DFT results

monoclinic (P21/c) ZrO2 with Gd on 6.25% of the cation sites and Nb on 6.25% of the cation sites, stress-free, one quasi-random Zr28Gd2Nb2O64 cell by DFT (r2SCAN) (remark: not checked against measurements) → energy relative to the polar Pca21 phase -40.3 meV per formula unit
non-polar orthorhombic (Pbcn) HfO2 with Gd on 3.12% of the cation sites and Ta on 3.12% of the cation sites, stress-free, one quasi-random Hf30GdTaO64 cell by DFT (r2SCAN) (remark: not checked against measurements) → energy relative to the polar Pca21 phase 17.1 meV per formula unit
antipolar orthorhombic (Pbca) Hf0.5Zr0.5O2 with W on 6.25% of the cation sites and compensating vacancies on 3.12% of the cation sites, stress-free, one quasi-random Zr15Hf14W2O64 cell by DFT (LDA) (remark: not checked against measurements) → energy relative to the polar Pca21 phase -2.4 meV per formula unit
monoclinic (P21/c) HfO2 with W on 6.25% of the cation sites and compensating vacancies on 3.12% of the cation sites, stress-free, one quasi-random Hf29W2O64 cell by r2SCAN+rVV10 (remark: not checked against measurements) → energy relative to the polar Pca21 phase -46.4 meV per formula unit
(La,Sc):HfO2, tetragonal P42/nmc, 6.25% La plus 6.25% Sc cation-site substitution with compensating vacancies on 3.12% of O sites, stress-free, one quasi-random Hf28La2Sc2O62 cell by DFT-PBEsol (remark: the same calculation in r2SCAN+rVV10 missed its lab check; the tetragonal cell is distorted, and is tetragonal only on average) → energy relative to the polar Pca21 phase -11.9 meV per formula unit
C-substituted HfO2 with the tetragonal P42/nmc structure and an C cation fraction of 3.12%, stress-free, one quasi-random Hf31CO64 cell by DFT-PBEsol (remark: the same calculation in r2SCAN+rVV10 missed its lab check; the tetragonal cell is distorted, and is tetragonal only on average) → energy relative to the polar Pca21 phase 49.4 meV per formula unit
m-ZrO2 (space group P21/c) with substitutional Gd at 6.25% and Ce at 3.12% of cation sites plus charge-compensating vacancies at 1.56% of O sites, stress-free, one quasi-random Zr29Gd2CeO63 cell by DFT-PBEsol (remark: not checked against measurements) → energy relative to the polar Pca21 phase -28.9 meV per formula unit
monoclinic (P21/c) HfO2 with La on 3.12% of the cation sites and Ta on 3.12% of the cation sites, stress-free, one quasi-random Hf30LaTaO64 cell by DFT (LDA) (remark: not checked against measurements) → energy relative to the polar Pca21 phase -39.8 meV per formula unit
tetragonal (P42/nmc) HfO2 with Zr on 25% of the cation sites, with the dopants filling adjacent cation planes in turn, normal to the polar phase's c axis, stress-free, Hf24Zr8O64 cell by DFT (r2SCAN) (remark: the same calculation in r2SCAN+rVV10 missed its lab check) → energy relative to the polar Pca21 phase 69.7 meV per formula unit
antipolar orthorhombic (Pbca) Hf0.5Zr0.5O2 with Al on 12.5% of the cation sites, Ce on 6.25% of the cation sites and compensating vacancies on 3.12% of the O sites, stress-free, one quasi-random Hf13Zr13Al4Ce2O62 cell by DFT (r2SCAN) (remark: not checked against measurements) → energy relative to the polar Pca21 phase 6.0 meV per formula unit
monoclinic (P21/c) HfO2 with V on 6.25% of the cation sites and N on 3.12% of the anion sites, stress-free, one quasi-random Hf30V2O62N2 cell by DFT-PBEsol (remark: not checked against measurements) → energy relative to the polar Pca21 phase -65.9 meV per formula unit
P42/nmc-phase HfO2 whose cation sites are 12.5% Yb and whose O sites are 3.12% vacant, the vacancies compensating the dopant, stress-free, one quasi-random Hf28Yb4O62 cell by DFT-PBEsol (remark: the same calculation in r2SCAN+rVV10 missed its lab check; the tetragonal cell is distorted, and is tetragonal only on average) → energy relative to the polar Pca21 phase -8.8 meV per formula unit
non-polar orthorhombic (Pbcn) HfO2 with La on 6.25% of the cation sites and F on 3.12% of the anion sites, stress-free, one quasi-random Hf30La2O62F2 cell by DFT-PBEsol (remark: not checked against measurements) → energy relative to the polar Pca21 phase 55.5 meV per formula unit
antipolar orthorhombic (Pbca) ZrO2 with Sn on 3.12% of the cation sites and uncompensated vacancies on 3.12% of the O sites, stress-free, one quasi-random Zr31SnO62 cell by DFT (LDA) (remark: not checked against measurements) → energy relative to the polar Pca21 phase -5.1 meV per formula unit
non-polar orthorhombic (Pbcn) Hf0.5Zr0.5O2 with Sb on 6.25% of the cation sites and compensating vacancies on 1.56% of the O sites, stress-free, one quasi-random Hf15Zr15Sb2O63 cell by DFT-PBEsol (remark: not checked against measurements) → energy relative to the polar Pca21 phase 86.4 meV per formula unit
m-ZrO2 (P21/c) with Si on 6.25% of cation sites, arranged so the dopants fill neighbouring cation planes in turn, the planes normal to the polar phase's b axis, stress-free, Zr30Si2O64 cell by DFT (r2SCAN) (remark: not checked against measurements; the monoclinic phase is strongly distorted) → energy relative to the polar Pca21 phase -52.9 meV per formula unit
antipolar Pbca phase of Hf0.5Zr0.5O2 with 6.25% cation-site Nb and 3.12% anion-site N substitution, stress-free, one quasi-random Hf15Zr15Nb2O62N2 cell by DFT-PBEsol (remark: not checked against measurements) → energy relative to the polar Pca21 phase -13.3 meV per formula unit
antipolar orthorhombic (Pbca) Hf0.5Zr0.5O2 with Ge on 6.25% of the cation sites and uncompensated vacancies on 3.12% of the O sites, stress-free, one quasi-random Hf15Zr15Ge2O62 cell by DFT-PBEsol (remark: not checked against measurements) → energy relative to the polar Pca21 phase -5.2 meV per formula unit
m-phase HfO2 (P21/c) containing yttrium at 6.25% and tantalum at 6.25% of all cations, stress-free, one quasi-random Hf28Y2Ta2O64 cell by DFT-PBEsol (remark: not checked against measurements) → energy relative to the polar Pca21 phase -53.7 meV per formula unit
antipolar orthorhombic Hf0.5Zr0.5O2 (space group Pbca) in which lanthanum and germanium substitute for 6.25% and 3.12% of the cations, respectively, and 1.56% of the oxygen sites are left empty to compensate, stress-free, one quasi-random Zr15Hf14La2GeO63 cell by DFT-PBEsol (remark: not checked against measurements) → energy relative to the polar Pca21 phase -7.7 meV per formula unit
Pbcn-phase HfO2 with Pb substituting 3.12% of the cations, compensated by O vacancies at 1.56% of O sites, stress-free, one quasi-random Hf31PbO63 cell by DFT-PBEsol (remark: not checked against measurements) → energy relative to the polar Pca21 phase 67.8 meV per formula unit
tetragonal P42/nmc phase of ZrO2 with 4.69% of the O sublattice left vacant without charge compensation, stress-free, Zr32O61 cell by HSE06 on r2SCAN+rVV10 geometries (remark: the same calculation in r2SCAN+rVV10 missed its lab check) → energy relative to the polar Pca21 phase 17.7 meV per formula unit
ZrO2:Er (12.5 cat%) in the monoclinic P21/c phase with compensating V_O on 3.12% of sites, stress-free, one quasi-random Zr28Er4O62 cell by DFT (LDA) (remark: not checked against measurements; a more distorted form of the stress-free polar phase is lower) → energy relative to the polar Pca21 phase -32.7 meV per formula unit
antipolar orthorhombic (Pbca) HfO2 with Sn on 6.25% of the cation sites and uncompensated vacancies on 3.12% of the O sites, stress-free, one quasi-random Hf30Sn2O62 cell by HSE06 on r2SCAN+rVV10 geometries (remark: not checked against measurements) → energy relative to the polar Pca21 phase -6.8 meV per formula unit
m-Hf0.5Zr0.5O2 (space group P21/c) with substitutional La at 6.25% and Ti at 3.12% of cation sites plus charge-compensating vacancies at 1.56% of O sites, stress-free, one quasi-random Zr15Hf14La2TiO63 cell by HSE06 on r2SCAN+rVV10 geometries (remark: not checked against measurements) → energy relative to the polar Pca21 phase -46.4 meV per formula unit
Ta,N-codoped monoclinic ZrO2 (P21/c) with Ta on 3.12% of cation sites and N on 1.56% of anion sites, stress-free, one quasi-random Zr31TaO63N cell by DFT-PBEsol (remark: not checked against measurements) → energy relative to the polar Pca21 phase -55.6 meV per formula unit
(Al,Ga):ZrO2, tetragonal P42/nmc, 3.12% Al plus 3.12% Ga cation-site substitution with compensating vacancies on 1.56% of O sites, stress-free, one quasi-random Zr30AlGaO63 cell by r2SCAN+rVV10 (remark: this method missed its lab check) → energy relative to the polar Pca21 phase -6.2 meV per formula unit
tetragonal P42/nmc phase of Hf0.5Zr0.5O2 with Sc on 6.25% of the cation sublattice, 1.56% of O sites vacant for charge compensation and a further 3.12% vacant without compensation, stress-free, one quasi-random Hf15Zr15Sc2O61 cell by DFT-PBEsol (remark: the same calculation in r2SCAN+rVV10 missed its lab check) → energy relative to the polar Pca21 phase 20.2 meV per formula unit
P42/nmc-phase HfO2 whose cation sites are 12.5% Lu and whose O sites are 3.12% vacant, the vacancies compensating the dopant, stress-free, one quasi-random Hf28Lu4O62 cell by r2SCAN+rVV10 (remark: this method missed its lab check) → energy relative to the polar Pca21 phase 3.5 meV per formula unit
tetragonal (P42/nmc) Hf0.5Zr0.5O2 with Ge on 6.25% of the cation sites, stress-free, one quasi-random Hf15Zr15Ge2O64 cell by DFT (LDA) (remark: the same calculation in r2SCAN+rVV10 missed its lab check) → energy relative to the polar Pca21 phase -6.4 meV per formula unit
Sc-Nb co-doped Pbcn ZrO2 (12.5 cat.% Sc, 12.5 cat.% Nb), stress-free, one quasi-random Zr24Sc4Nb4O64 cell by DFT (r2SCAN) (remark: not checked against measurements) → energy relative to the polar Pca21 phase 34.5 meV per formula unit
Ge-substituted Hf0.5Zr0.5O2 with the tetragonal P42/nmc structure and an Ge cation fraction of 9.38%, stress-free, one quasi-random Zr15Hf14Ge3O64 cell by DFT (LDA) (remark: the same calculation in r2SCAN+rVV10 missed its lab check) → energy relative to the polar Pca21 phase -26.8 meV per formula unit